{"formula": "Mo4InB4", "sg": "Pmmn, no. 59", "xc": "r2SCAN", "mass density [g/cc]": 8.39, "formation energy with respect to competing phases [meV per atom]": 66, "crystal binding energy relative to isolated atoms [eV per atom]": 5.92, "D(E_F) [per eV per atom]": 0.41}
{"formula": "B2AsP", "sg": "Pna21", "xc": "r2SCAN", "mass density [g/cc]": 4.19, "crystal binding energy relative to isolated atoms [eV per atom]": 4.92}